Relaxed structures from a DFT study of these cases:
- an O vacancy with added H near the interface of Al2O3 on As-terminated In0.5Ga0.5As(001)
- an O vacancy near the interface of Al2O3 on As-terminated In0.5Ga0.5As(001)

They can include metastable forms and reference structures, such as a clean host or a free molecule. Learned potentials proposed many of the starting structures, and made any amorphous part.

A periodic cell (Al58As56Ga24H5In24O80, charge +3), relaxed in r2SCAN:
247
Lattice="11.849 0 0 0 11.7451 0 -0.5169 -0.4714 31.2563" pbc="T T T"
As 0.842 0.626 0.196
As 4.193 4.7 0.219
As 7.925 2.075 0.274
As 0.631 6.456 0.312
As 8.026 7.79 0.272
As 10.641 4.712 0.504
H 5.321 5.683 0.482
As 3.34 9.201 0.537
As 9.578 9.698 0.656
In -0.014 2.617 1.649
In 5.644 8.708 1.619
Ga 2.557 11.324 1.59
In 5.638 2.896 1.746
Ga 8.492 -0.021 1.787
Ga 2.577 5.69 1.82
Ga 8.88 5.922 1.821
In 11.671 8.492 1.835
As 4.02 1.213 2.985
As 7.342 4.372 3.115
As 10.047 1.341 3.15
As 4.104 7.137 3.197
As 7.188 10.147 3.202
As 1.4 4.111 3.274
As 1.32 10.038 3.303
As 10.082 7.216 3.467
Ga 8.659 2.811 4.604
Ga 2.804 2.679 4.662
In 5.671 5.685 4.7
Ga 2.757 8.595 4.7
Ga 8.606 8.7 4.745
In 5.596 11.638 4.652
In 11.556 11.56 4.692
In 11.674 5.605 4.775
As 1.38 1.264 6.124
As 7.277 1.335 6.074
As 4.08 10.119 6.15
As 4.126 4.158 6.153
As 9.99 4.204 6.173
As 1.4 7.144 6.174
As 7.242 7.2 6.158
As 9.986 10.127 6.194
In 11.644 2.749 7.609
Ga 2.755 5.664 7.599
Ga 8.636 5.733 7.604
In 11.624 8.627 7.625
Ga 2.725 11.565 7.628
Ga 8.627 11.626 7.592
In 5.73 2.748 7.651
In 5.681 8.68 7.652
As 4.107 1.284 9.103
As 10.016 1.305 9.063
As 1.375 4.244 9.079
As 7.292 4.274 9.095
As 4.09 7.15 9.064
As 10.001 7.182 9.093
As 1.369 10.106 9.097
As 7.294 10.166 9.091
In 11.62 -0.147 10.538
Ga 2.752 2.789 10.533
Ga 8.688 2.807 10.511
In 11.597 5.696 10.546
Ga 2.732 8.601 10.534
In 5.716 -0.147 10.607
In 5.671 5.724 10.57
Ga 8.659 8.698 10.552
As 1.36 1.359 11.987
As 7.326 1.405 12.019
As 10.048 4.196 12.045
As 1.329 7.17 12.018
As 7.268 7.224 12.004
As 4.136 10.035 11.996
As 10.051 10.153 12.043
As 4.091 4.243 12.064
Ga 2.755 -0.173 13.307
Ga 8.735 -0.021 13.446
Ga 8.639 5.72 13.373
Ga 2.651 5.683 13.483
In -0.206 8.671 13.521
In -0.17 2.791 13.578
In 5.753 2.841 13.552
In 5.715 8.637 13.589
As 4.089 1.242 14.801
As 9.941 7.147 14.869
As 1.402 10.265 14.88
As 7.392 10.276 14.868
As 7.298 4.44 15.033
As 3.967 7.136 14.971
As 10.125 1.328 15.109
As 1.385 4.244 15.14
In 5.626 -0.187 16.334
Ga 8.77 8.803 16.29
Ga 2.823 8.876 16.334
Ga 2.76 2.528 16.423
Ga 8.694 2.922 16.357
In 11.528 5.795 16.434
In -0.136 -0.21 16.649
In 5.515 5.733 16.561
As 0.702 7.987 17.549
As 6.552 8.015 17.475
H 8.433 0.345 17.694
As 7.335 1.393 17.704
As 4.609 3.467 17.739
As 2.038 0.656 17.897
As 10.59 9.477 17.948
As 4.68 9.667 17.921
As 10.054 4.487 18.219
H 0.975 7.63 19.019
Al 3.045 3.934 19.369
O 9.585 -0.19 19.722
O 6.948 5.904 19.711
Al -0.102 3.793 19.844
O 1.496 4.743 19.806
Al 6.957 7.877 19.82
Al 8.691 5.739 19.878
Al 7.494 1.793 20.099
Al 1.656 1.089 20.241
O 0.053 2.01 20.213
O 6.939 9.635 20.179
O 8.793 7.529 20.329
O 4.426 0.42 20.405
Al 10.4 1.07 20.495
O 9.166 2.365 20.527
O 3.957 5.152 20.483
Al 8.285 10.74 20.476
Al 5.555 10.849 20.464
O 6.174 2.862 20.71
O 7.061 0.228 20.836
Al 4.567 2.052 20.755
O 2.788 2.598 20.765
Al 5.607 5.711 20.796
Al 2.388 5.826 21.004
O 5.544 7.483 21.047
H -0.312 6.224 21.23
O 2.705 7.592 21.208
O 11.173 4.218 21.481
O 8.74 5.042 21.54
O 1.307 -0.039 21.56
Al 9.742 8.371 21.585
O -0.346 9.026 21.595
O 0.451 6.436 21.792
Al 1.117 8.089 21.806
Al 9.371 3.437 21.936
Al 4.278 8.33 21.907
O 9.07 9.967 21.876
O 4.729 10.057 21.971
O 10.576 0.628 22.259
O 6.29 5.169 22.38
O 4.506 2.728 22.531
Al 6.268 3.371 22.471
O 2.245 4.979 22.549
Al 0.539 10.482 22.476
O 7.886 2.635 22.695
Al 2.816 3.298 22.673
Al 0.444 4.673 22.807
Al 7.951 5.96 22.872
O 9.31 7.254 22.929
O 1.098 2.917 23.078
O 1.682 9.155 23.094
Al -0.322 1.831 23.176
Al 9.691 10.891 23.25
O 10.262 3.039 23.471
Al 4.857 11.063 23.515
O 4.076 7.744 23.628
O 5.96 0.802 23.738
O 11.343 10.671 23.916
O 8.495 0.111 24.062
O 3.574 0.576 24.114
Al 7.528 1.587 24.089
O 7.109 7.108 24.178
O 6.185 3.196 24.338
O 8.376 4.914 24.331
Al 4.709 1.973 24.427
O -0.256 5.127 24.434
O 6.13 10.057 24.352
Al 2.715 8.7 24.484
O 9.016 9.509 24.487
O 3.178 3.284 24.612
Al 8.831 7.785 24.577
O 0.36 1.321 24.715
Al 5.411 7.202 24.704
Al 9.989 4.236 24.772
O 3.777 10.039 24.799
Al 7.7 10.526 24.955
Al 6.758 4.676 25.124
O 5.146 5.506 25.203
Al 1.651 2.403 25.308
Al -0.074 -0.207 25.407
Al 3.07 -0.244 25.683
Al 3.671 4.636 25.787
O 2.378 5.799 25.788
O 7.948 1.715 25.902
O 1.407 10.764 25.912
Al 0.684 5.279 25.962
O 9.587 7.126 25.95
O 1.915 8.302 25.968
Al 5.356 9.865 25.989
O 5.001 1.954 26.244
O 10.072 3.409 26.231
O 5.244 8.095 26.234
O 2.518 1.308 26.356
O 0.976 3.584 26.45
O 10.525 0.326 26.565
O 7.115 10.22 26.585
Al 9.555 1.888 26.805
Al 6.587 2.372 26.812
O 6.865 4.144 26.77
O 4.428 11.092 26.882
Al 1.063 9.567 27.248
O 0.429 6.409 27.312
Al 2.193 7.052 27.256
O 11.067 9.344 27.27
O 3.617 3.834 27.374
Al 10.046 7.876 27.437
Al 3.587 2.042 27.568
Al 5.19 7.573 27.985
Al 10.702 10.981 28.023
O 3.784 6.478 28.082
Al 7.724 10.039 28.245
Al 1.02 3.452 28.294
O 8.49 8.454 28.284
Al 6.766 4.844 28.387
O 6.606 6.597 28.369
O 1.947 8.513 28.392
O 0.571 11.082 28.369
O 6.917 2.044 28.469
O 9.4 2.035 28.597
O 9.065 11.166 28.643
O 1.919 2.005 28.705
O 4.769 9.11 28.732
Al 4.802 11.235 28.661
O 11.272 4.089 28.758
O 10.221 6.777 28.834
O 4.519 1.335 28.908
Al 3.595 4.838 28.949
O 1.777 4.94 28.895
Al -0.048 5.823 29.036
O 6.582 11.152 29.019
O 8.374 4.897 29.052
O 5.406 4.104 29.201
Al 8.385 6.82 29.237
Al 7.996 0.819 29.275
O 3.088 11.018 29.261
Al 1.634 0.357 29.434
Al 9.654 3.67 29.375
Al 3.132 9.244 29.532
Al 5.686 2.383 29.765
H 9.46 9.457 30.475

A periodic cell (Al58As56Ga24H5In24O80, charge +3), relaxed in r2SCAN:
247
Lattice="11.849 0 0 0 11.7451 0 -0.5169 -0.4714 31.2563" pbc="T T T"
As 0.986 0.687 0.278
As 7.918 2.054 0.296
As 4.147 4.63 0.262
As 0.626 6.447 0.27
As 8.036 7.774 0.337
As 3.345 9.266 0.414
As 10.653 4.692 0.469
H 5.238 5.666 0.484
As 9.593 9.692 0.674
In 5.656 8.746 1.508
Ga 2.638 11.357 1.639
In 0.023 2.636 1.666
In 5.676 2.889 1.717
Ga 8.49 -0.016 1.766
Ga 2.547 5.683 1.799
Ga 8.926 5.898 1.835
In 11.712 8.499 1.8
As 4.085 1.233 3.025
As 10.049 1.36 3.138
As 7.354 4.381 3.109
As 4.086 7.187 3.116
As 7.171 10.156 3.183
As 1.397 4.141 3.306
As 1.356 10.041 3.294
As 10.121 7.236 3.458
Ga 8.672 2.83 4.607
In 5.691 5.743 4.646
Ga 2.835 2.702 4.658
Ga 2.778 8.597 4.7
Ga 8.621 8.726 4.711
In 11.58 11.586 4.661
In 5.638 11.652 4.679
In 11.689 5.642 4.797
As 1.408 1.279 6.109
As 7.306 1.357 6.086
As 4.16 4.212 6.119
As 7.261 7.224 6.13
As 4.098 10.133 6.143
As 10.004 4.224 6.173
As 1.428 7.162 6.191
As 10.005 10.157 6.167
Ga 8.662 -0.096 7.606
In 5.753 2.791 7.647
In 11.672 2.768 7.605
Ga 2.791 5.682 7.617
Ga 8.649 5.755 7.614
In 11.641 8.663 7.617
Ga 2.75 11.587 7.638
In 5.71 8.698 7.651
As 4.134 1.321 9.086
As 10.054 1.328 9.059
As 1.407 4.256 9.07
As 7.314 4.297 9.095
As 4.128 7.17 9.061
As 10.023 7.209 9.077
As 1.392 10.127 9.09
As 7.324 10.18 9.077
Ga 8.724 2.828 10.532
Ga 2.763 8.629 10.549
In 5.756 -0.114 10.61
In 11.654 -0.126 10.566
Ga 2.782 2.81 10.564
In 5.697 5.748 10.606
In 11.622 5.719 10.551
Ga 8.685 8.716 10.575
As 1.388 1.384 11.995
As 7.367 1.419 12.011
As 10.081 4.22 12.037
As 1.37 7.181 11.998
As 7.306 7.238 12.01
As 4.183 10.058 11.974
As 10.077 10.17 12.039
As 4.123 4.256 12.069
Ga 2.807 -0.146 13.322
Ga 8.668 5.726 13.418
Ga 8.772 0.005 13.495
Ga 2.676 5.697 13.517
In -0.18 8.679 13.534
In -0.151 2.813 13.613
In 5.813 2.86 13.585
In 5.754 8.667 13.613
As 4.157 1.255 14.79
As 1.462 10.256 14.832
As 4.016 7.153 14.943
As 9.988 7.154 14.868
As 7.431 10.288 14.882
As 10.146 1.358 15.134
As 1.404 4.268 15.142
As 7.346 4.435 15.056
Ga 8.799 8.799 16.311
Ga 2.867 8.882 16.328
In 5.67 -0.162 16.388
Ga 2.809 2.547 16.417
Ga 8.745 2.964 16.486
In 11.547 5.808 16.49
In -0.086 -0.202 16.641
In 5.529 5.739 16.577
As 0.761 8.001 17.512
As 6.612 7.986 17.492
As 4.624 3.522 17.718
H 8.468 0.356 17.753
As 2.119 0.62 17.794
As 7.365 1.401 17.774
As 10.646 9.489 17.924
As 4.729 9.632 17.887
As 10.049 4.513 18.237
H 1.07 7.7 18.962
Al 3.089 3.964 19.419
O 1.5 4.706 19.712
O 9.684 -0.2 19.764
O 6.959 5.892 19.77
Al -0.081 3.815 19.87
Al 7.008 7.859 19.872
O 0.049 2.026 20.017
Al 8.707 5.732 19.959
Al 1.607 1.1 20.119
O 7.029 9.638 20.123
Al 7.516 1.789 20.206
O 4.534 0.366 20.334
O 8.835 7.513 20.376
Al 10.455 1.098 20.541
O 9.185 2.386 20.533
O 3.91 5.174 20.539
Al 8.395 10.709 20.509
Al 5.678 10.831 20.487
O 2.807 2.527 20.617
O 6.126 2.805 20.744
Al 4.532 1.97 20.811
Al 5.574 5.737 20.841
O 7.158 0.19 20.898
Al 2.232 5.872 20.992
O 5.576 7.513 21.052
O 2.751 7.605 21.225
O 1.152 -0.06 21.333
O 0.485 6.463 21.514
O 11.219 4.036 21.561
O 8.786 5.024 21.601
Al 9.863 8.29 21.652
O -0.288 8.957 21.779
Al 4.266 8.334 21.917
O 9.142 9.909 21.903
Al 9.416 3.409 22.004
O 4.848 10.05 21.952
Al 1.191 7.979 22.099
O 10.53 0.782 22.323
O 6.286 5.137 22.398
Al 0.575 10.485 22.413
O 4.423 2.65 22.54
Al 6.229 3.338 22.493
O 2.065 4.848 22.491
O 7.885 2.631 22.682
Al 0.265 5.127 22.657
Al 2.756 3.281 22.779
Al 7.956 5.929 22.925
O 9.328 7.215 22.995
O 1.898 9.438 22.979
Al -0.377 1.894 23.341
O 1.295 2.486 23.302
Al 9.664 10.854 23.307
Al 4.964 11.101 23.415
H 1.665 7.125 23.536
O 5.953 0.838 23.635
O 10.249 3.149 23.61
O 4.136 7.767 23.628
O 11.349 10.726 23.895
O 8.389 0.049 24.042
Al 7.524 1.586 24.069
O 3.648 0.283 24.205
O 7.095 7.114 24.178
O 6.171 3.154 24.343
O 8.356 4.931 24.421
O -0.306 5.404 24.394
Al 2.491 8.467 24.376
Al 4.651 1.899 24.456
O 8.931 9.501 24.539
O 5.936 10.063 24.463
O 3.256 3.296 24.636
Al 8.794 7.772 24.606
Al 5.397 7.179 24.724
Al 10.035 4.347 24.906
O 0.057 1.404 24.984
Al 7.579 10.498 25
Al 6.71 4.643 25.137
Al 1.558 2.404 25.233
O 5.108 5.477 25.206
O 3.436 9.592 25.355
Al -0.191 -0.22 25.471
O 1.03 8.101 25.472
Al 0.697 6.32 25.626
Al 3.577 4.654 25.806
Al 2.96 11.319 25.771
O 7.93 1.71 25.874
O 2.481 6.041 26.006
O 9.586 7.169 26.005
Al 5.161 9.753 26.088
O 1.225 10.699 26.093
O 4.989 1.902 26.244
O 2.484 1.259 26.253
O 10.01 3.453 26.348
O 1.118 3.694 26.318
O 5.364 7.976 26.312
O 10.272 0.179 26.533
O 7.026 10.204 26.634
Al 9.542 1.857 26.757
Al 6.567 2.34 26.783
O 6.821 4.111 26.792
Al 0.88 9.146 26.908
O 4.425 11.155 26.9
O 3.711 3.844 27.396
O 0.352 6.52 27.4
Al 3.538 2.031 27.484
Al 9.893 7.936 27.517
O 11.006 9.331 27.458
Al 2.217 6.603 27.768
Al 5.246 7.53 28.037
Al 1.054 3.587 28.058
O 2.037 8.427 28.095
Al 10.605 11.025 28.068
Al 7.607 10.052 28.281
Al 6.786 4.759 28.414
O 3.926 6.416 28.393
O 8.354 8.456 28.364
O 0.278 -0.204 28.533
O 6.905 2.01 28.451
O 6.63 6.516 28.46
O 9.39 1.98 28.587
O 1.95 2.159 28.645
Al 4.748 11.295 28.641
O 4.761 9.116 28.673
O 8.975 11.118 28.741
O 11.318 4.112 28.75
O 1.876 5.08 28.768
O 4.459 1.36 28.904
O 10.08 6.794 28.882
Al 3.724 4.712 29.022
Al -0.246 5.862 28.995
O 8.383 4.824 29.093
O 6.501 11.182 29.088
O 2.985 11.051 29.168
Al 7.984 0.807 29.263
Al 9.691 3.616 29.284
O 5.462 4.043 29.315
Al 8.286 6.785 29.279
Al 3.077 9.279 29.327
Al 1.588 0.518 29.378
Al 5.689 2.304 29.741
H 9.423 9.441 30.483

A periodic cell (Al58As56Ga24H5In24O80, charge +1), relaxed in r2SCAN:
247
Lattice="11.849 0 0 0 11.7451 0 -0.5169 -0.4714 31.2563" pbc="T T T"
As 0.988 0.712 0.263
As 7.915 2.062 0.292
As 4.152 4.615 0.261
As 0.629 6.451 0.276
As 8.022 7.772 0.337
As 3.334 9.216 0.373
As 10.659 4.689 0.477
H 5.251 5.644 0.478
As 9.582 9.687 0.673
In 5.617 8.723 1.536
Ga 2.628 11.319 1.579
In 0.025 2.634 1.682
Ga 8.487 -0.024 1.783
In 5.67 2.877 1.759
Ga 2.568 5.688 1.818
Ga 8.916 5.889 1.833
In 11.696 8.489 1.82
As 4.072 1.204 3.021
As 10.056 1.343 3.145
As 7.36 4.37 3.13
As 4.106 7.165 3.159
As 7.169 10.138 3.183
As 1.408 4.141 3.312
As 1.365 10.031 3.28
As 10.112 7.213 3.464
Ga 8.682 2.809 4.613
Ga 2.838 2.687 4.661
In 5.685 5.718 4.676
Ga 2.775 8.599 4.7
Ga 8.619 8.705 4.72
In 5.641 11.642 4.681
In 11.593 11.562 4.663
In 11.692 5.63 4.812
As 1.408 1.266 6.115
As 7.315 1.34 6.098
As 4.16 4.178 6.144
As 10.011 4.204 6.184
As 1.433 7.159 6.195
As 7.266 7.209 6.151
As 4.106 10.117 6.154
As 10.015 10.131 6.17
In 11.677 2.749 7.611
Ga 2.789 5.67 7.608
Ga 8.656 5.739 7.609
In 11.646 8.646 7.631
Ga 2.754 11.57 7.629
Ga 8.672 11.625 7.597
In 5.757 2.765 7.654
In 5.712 8.685 7.658
As 4.138 1.292 9.1
As 10.057 1.304 9.068
As 1.408 4.246 9.077
As 7.32 4.282 9.105
As 4.127 7.152 9.07
As 10.028 7.188 9.092
As 1.398 10.117 9.101
As 7.333 10.169 9.09
Ga 2.785 2.796 10.543
Ga 8.725 2.809 10.517
In 11.629 5.699 10.549
Ga 2.767 8.607 10.539
In 5.757 -0.136 10.608
In 11.659 -0.139 10.561
In 5.702 5.731 10.592
Ga 8.692 8.703 10.566
As 1.396 1.374 11.999
As 7.368 1.408 12.021
As 10.083 4.198 12.044
As 1.367 7.169 12.01
As 7.305 7.227 12.015
As 4.181 10.042 11.987
As 4.127 4.24 12.073
As 10.084 10.159 12.05
Ga 2.807 -0.161 13.31
Ga 8.673 5.715 13.395
Ga 8.775 -0.009 13.475
Ga 2.683 5.684 13.496
In -0.168 8.668 13.522
In -0.145 2.798 13.604
In 5.806 2.847 13.57
In 5.756 8.649 13.603
As 4.148 1.247 14.8
As 1.446 10.269 14.845
As 9.984 7.145 14.865
As 7.431 10.282 14.882
As 4.011 7.138 14.959
As 10.147 1.348 15.138
As 1.413 4.253 15.148
As 7.34 4.434 15.052
Ga 8.806 8.794 16.3
Ga 2.857 8.88 16.317
In 5.673 -0.174 16.367
Ga 2.805 2.527 16.43
Ga 8.74 2.954 16.45
In 11.551 5.8 16.468
In -0.078 -0.206 16.638
In 5.54 5.731 16.574
As 0.756 7.993 17.513
As 6.613 7.986 17.495
H 8.474 0.356 17.75
As 4.621 3.504 17.746
As 2.124 0.609 17.834
As 7.368 1.398 17.758
As 10.643 9.483 17.925
As 4.73 9.64 17.896
As 10.044 4.52 18.235
H 1.061 7.677 18.963
Al 3.077 3.974 19.42
O 1.492 4.717 19.719
O 9.678 -0.192 19.773
O 6.961 5.894 19.779
Al -0.096 3.829 19.866
Al 7.007 7.861 19.868
O 0.039 2.039 20.04
Al 8.712 5.737 19.955
Al 1.597 1.111 20.136
O 7.026 9.636 20.134
Al 7.517 1.791 20.176
O 4.52 0.386 20.355
O 8.833 7.518 20.383
Al 10.447 1.106 20.548
O 9.178 2.392 20.54
O 3.905 5.185 20.543
Al 8.383 10.715 20.507
Al 5.657 10.833 20.451
O 2.791 2.557 20.678
O 6.147 2.819 20.741
Al 4.542 2.001 20.785
Al 5.573 5.74 20.841
O 7.144 0.197 20.877
Al 2.227 5.884 20.995
O 5.573 7.514 21.055
O 2.747 7.616 21.228
O 1.141 -0.042 21.36
O 0.483 6.475 21.523
O 11.213 4.053 21.56
O 8.786 5.034 21.603
Al 9.859 8.303 21.651
O -0.292 8.968 21.789
Al 4.267 8.342 21.914
O 9.138 9.922 21.906
O 4.842 10.057 21.942
Al 9.414 3.42 22.004
Al 1.19 7.99 22.103
O 10.516 0.786 22.333
O 6.286 5.144 22.4
Al 0.57 10.493 22.428
O 4.442 2.664 22.533
Al 6.237 3.343 22.491
O 2.063 4.853 22.49
O 7.893 2.644 22.698
Al 2.75 3.266 22.712
Al 0.266 5.132 22.659
Al 7.956 5.939 22.923
O 9.329 7.226 22.996
O 1.894 9.447 22.987
Al -0.376 1.899 23.339
O 1.292 2.493 23.288
Al 9.662 10.874 23.304
Al 4.968 11.114 23.4
H 1.67 7.135 23.536
O 5.955 0.848 23.637
O 10.256 3.16 23.606
O 4.134 7.775 23.626
O 11.342 10.737 23.905
O 8.384 0.061 24.047
Al 7.52 1.599 24.08
O 3.648 0.289 24.193
O 7.094 7.124 24.172
O 6.174 3.162 24.343
Al 4.647 1.914 24.447
O 8.357 4.944 24.422
O -0.306 5.415 24.395
Al 2.489 8.471 24.381
O 8.924 9.511 24.536
O 5.93 10.073 24.459
O 3.254 3.3 24.618
Al 8.792 7.783 24.605
Al 5.396 7.184 24.719
Al 10.036 4.355 24.902
O 0.066 1.415 24.98
Al 7.572 10.507 24.996
Al 6.71 4.65 25.136
Al 1.57 2.42 25.216
O 5.107 5.482 25.199
O 3.434 9.595 25.361
Al -0.189 -0.203 25.477
O 1.023 8.107 25.471
Al 0.697 6.324 25.635
Al 3.57 4.657 25.795
Al 2.964 11.33 25.763
O 7.926 1.72 25.882
O 2.483 6.053 26.001
O 9.584 7.182 26.003
Al 5.159 9.758 26.091
O 1.228 10.706 26.079
O 2.487 1.27 26.24
O 4.988 1.916 26.236
O 10.014 3.457 26.338
O 1.125 3.71 26.305
O 5.369 7.98 26.303
O 10.27 0.195 26.532
O 7.024 10.209 26.63
Al 9.537 1.87 26.767
Al 6.562 2.35 26.791
O 6.824 4.121 26.79
Al 0.879 9.159 26.905
O 4.431 11.175 26.885
O 3.713 3.855 27.388
O 0.354 6.524 27.405
Al 3.535 2.044 27.48
Al 9.885 7.948 27.518
O 11.003 9.342 27.452
Al 2.22 6.612 27.772
Al 1.053 3.603 28.05
Al 5.25 7.537 28.033
O 2.041 8.439 28.081
Al 10.604 11.037 28.069
Al 7.603 10.064 28.281
Al 6.795 4.768 28.414
O 3.931 6.423 28.387
O 6.636 6.524 28.449
O 8.35 8.469 28.361
O 0.289 -0.198 28.503
O 6.905 2.021 28.455
Al 4.746 -0.431 28.63
O 9.393 1.994 28.591
O 1.946 2.168 28.627
O 4.762 9.132 28.64
O 11.317 4.123 28.742
O 8.972 11.132 28.735
O 1.884 5.085 28.761
O 4.462 1.378 28.896
O 10.077 6.807 28.878
Al 3.728 4.719 29.025
Al -0.251 5.873 29.01
O 8.39 4.831 29.091
O 2.985 11.067 29.144
O 6.495 11.192 29.08
Al 7.983 0.82 29.277
Al 9.697 3.623 29.313
O 5.467 4.055 29.306
Al 8.286 6.796 29.294
Al 3.08 9.294 29.324
Al 1.583 0.529 29.375
Al 5.688 2.318 29.757
H 9.435 9.428 30.484

A periodic cell (Al58As56Ga24H5In24O80, charge +1), relaxed in r2SCAN:
247
Lattice="11.849 0 0 0 11.7451 0 -0.5169 -0.4714 31.2563" pbc="T T T"
As 0.905 0.739 0.232
As 7.933 2.129 0.215
As 4.126 4.729 0.179
H 5.238 5.755 0.339
As 8.12 7.772 0.264
As 10.685 4.889 0.414
As 0.712 6.554 0.537
As 3.453 9.352 0.632
As 9.612 9.733 0.638
In 11.82 2.783 1.562
In 5.787 8.752 1.563
Ga 2.646 11.478 1.601
Ga 8.531 0.046 1.741
In 5.727 2.96 1.684
Ga 2.652 5.737 1.923
Ga 9.014 5.969 1.865
In 11.694 8.652 1.917
As 4.113 1.318 3.006
As 10.097 1.419 3.107
As 7.4 4.441 3.109
As 4.211 7.212 3.195
As 7.271 10.2 3.202
As 1.44 4.13 3.301
As 1.415 10.16 3.324
As 10.146 7.304 3.526
In 5.676 -0.054 4.641
Ga 8.705 2.856 4.581
Ga 2.869 2.738 4.681
In 5.743 5.74 4.706
Ga 2.83 8.659 4.689
In 11.603 11.654 4.676
In 11.745 5.663 4.782
Ga 8.667 8.777 4.775
As 1.447 1.314 6.137
As 7.347 1.382 6.084
As 4.157 10.173 6.149
As 4.195 4.217 6.168
As 10.048 4.247 6.163
As 1.48 7.201 6.176
As 7.312 7.25 6.175
As 10.063 10.202 6.207
Ga 8.697 -0.067 7.608
In 11.704 2.799 7.605
Ga 2.825 5.716 7.608
Ga 8.704 5.771 7.607
In 11.694 8.678 7.622
Ga 2.79 11.603 7.631
In 5.794 2.79 7.655
In 5.746 8.725 7.658
As 4.176 1.317 9.108
As 10.096 1.346 9.075
As 1.443 4.282 9.078
As 7.364 4.307 9.105
As 4.163 7.19 9.076
As 10.076 7.218 9.092
As 1.442 10.14 9.108
As 7.368 10.199 9.098
Ga 2.815 2.818 10.536
Ga 8.761 2.836 10.521
In 11.66 5.719 10.55
Ga 2.803 8.632 10.547
In -0.159 -0.119 10.555
In 5.788 -0.117 10.612
In 5.739 5.753 10.582
Ga 8.728 8.72 10.56
As 1.43 1.389 12
As 7.411 1.419 12.021
As 1.404 7.178 12.012
As 7.344 7.237 12.019
As 4.218 10.059 12
As 10.118 10.17 12.05
As 10.114 4.22 12.057
As 4.162 4.258 12.065
Ga 2.84 -0.145 13.313
Ga 8.698 5.721 13.41
Ga 8.802 -0.012 13.474
In 5.842 2.859 13.547
Ga 2.716 5.69 13.49
In -0.146 8.662 13.512
In -0.119 2.802 13.6
In 5.791 8.652 13.602
As 4.2 1.262 14.792
As 1.482 10.248 14.826
As 10.012 7.147 14.884
As 7.461 10.279 14.896
As 4.052 7.129 14.959
As 10.177 1.338 15.137
As 1.443 4.253 15.145
As 7.363 4.423 15.069
Ga 8.844 8.801 16.318
Ga 2.888 8.864 16.306
In 5.687 -0.185 16.372
Ga 2.841 2.534 16.405
Ga 8.75 2.916 16.446
In -0.272 5.785 16.474
In -0.037 -0.233 16.603
In 5.568 5.725 16.587
As 0.797 7.973 17.519
As 6.628 7.993 17.513
As 2.19 0.585 17.75
H 8.501 0.306 17.76
As 7.4 1.352 17.786
As 4.602 3.521 17.798
As 10.694 9.47 17.94
As 4.73 9.637 17.905
As 10.038 4.469 18.221
H 1.12 7.68 18.973
Al 3.019 4.003 19.44
Al -0.116 3.726 19.837
O 1.419 4.715 19.765
O 6.908 5.862 19.785
O 0.077 1.932 19.924
Al 8.664 5.659 19.904
Al 6.955 7.818 19.886
O 9.645 11.39 19.863
Al 1.68 1.03 20.044
Al 7.516 1.703 20.211
O 6.941 9.574 20.249
O 4.492 0.375 20.361
Al 10.498 0.993 20.448
O 8.797 7.43 20.37
O 3.826 5.245 20.543
Al 5.579 10.795 20.55
O 9.213 2.226 20.591
O 2.775 2.547 20.647
Al 8.312 10.635 20.621
Al 4.538 2.011 20.724
O 6.171 2.782 20.72
Al 5.518 5.702 20.838
O 7.1 0.141 20.957
Al 2.143 5.93 21.038
O 5.514 7.466 21.106
O 1.335 -0.257 21.175
O 8.789 4.907 21.539
O 2.612 7.637 21.465
O 11.193 3.862 21.561
O 0.387 6.438 21.635
Al 9.794 8.17 21.652
O 11.452 8.935 21.824
Al 9.396 3.301 22.018
Al 4.227 8.268 21.997
O 9.033 9.758 21.992
O 4.674 10.026 22.02
O 10.928 0.565 22.163
Al 0.216 10.674 22.228
O 6.287 5.093 22.369
Al 1.01 7.939 22.41
H 2.421 10.129 22.45
O 4.451 2.688 22.48
Al 6.226 3.288 22.483
O 2.055 4.85 22.492
Al 0.246 4.966 22.61
O 7.855 2.51 22.675
Al 2.759 3.259 22.705
Al 7.957 5.778 22.858
O 9.139 7.159 23.019
O 1.777 9.653 23.017
O 1.261 2.538 23.239
Al -0.329 1.821 23.263
Al 9.541 10.398 23.526
Al 4.809 11.021 23.578
O 10.194 2.933 23.65
O 4.06 7.738 23.717
O 5.913 0.767 23.753
O 11.227 10.539 23.92
Al 7.524 1.422 24.025
O 8.45 -0.106 24.081
O 3.55 0.539 24.111
O 6.134 3.203 24.32
O 8.397 4.791 24.317
O -0.384 5.254 24.264
Al 4.65 1.986 24.44
O 6.978 6.784 24.415
O 6.062 10.006 24.417
O 3.208 3.281 24.589
Al 2.586 8.622 24.586
Al 8.656 7.518 24.729
O 8.826 9.262 24.717
Al 5.256 7.107 24.847
O 3.708 9.995 24.82
O 0.125 1.244 24.852
Al 10.039 4.267 24.888
Al 6.678 4.757 25.058
Al 0.769 6.438 25.124
Al 7.585 10.432 25.106
Al 1.549 2.356 25.166
O 4.986 5.423 25.281
Al -0.162 -0.35 25.399
Al 2.988 -0.274 25.67
O 7.884 1.643 25.804
Al 3.463 4.612 25.78
O 2.344 5.92 25.795
O 1.342 10.705 25.931
O 9.503 6.853 26.036
Al 5.217 9.823 26.034
O 0.906 3.558 26.219
O 2.453 1.296 26.286
O 4.921 2.01 26.259
O 5.218 8.069 26.318
O 2.191 8.4 26.287
O 9.853 3.438 26.437
O 10.329 0.095 26.484
Al 9.485 1.676 26.636
Al 6.542 2.408 26.711
O 6.85 4.166 26.702
O 6.972 10.206 26.699
O 0.235 6.816 26.779
O 4.348 11.111 26.884
O 11.079 9.275 27.236
Al 10.528 7.555 27.267
Al 1.085 9.547 27.345
O 3.394 3.866 27.43
Al 3.463 2.044 27.543
Al 2.039 6.928 27.461
Al 1.056 3.64 27.94
Al 10.587 10.844 27.998
Al 5.137 7.602 28.061
O 3.768 6.503 28.191
Al 9.66 3.721 28.301
Al 6.733 4.882 28.313
Al 7.638 9.994 28.342
O 9.336 1.949 28.39
O 6.861 2.035 28.375
O 6.551 6.612 28.426
O 8.43 8.46 28.373
O 0.434 11.118 28.374
O 1.821 2.127 28.622
O 1.589 5.339 28.631
O 1.737 8.442 28.63
O 11.32 4.075 28.693
O 8.992 11.133 28.688
Al 4.709 11.236 28.66
O 8.434 4.929 28.767
O 4.658 9.152 28.766
O 4.424 1.348 28.896
O 10.35 6.745 28.855
Al 3.583 4.885 28.953
O 5.382 4.108 29.136
Al 8.438 6.859 29.129
O 6.497 11.174 29.068
Al 7.946 0.828 29.2
O 2.941 11.04 29.191
Al 1.518 0.462 29.356
Al -0.141 5.679 29.432
Al 3.014 9.274 29.579
Al 5.649 2.378 29.671
H 9.558 9.439 30.471
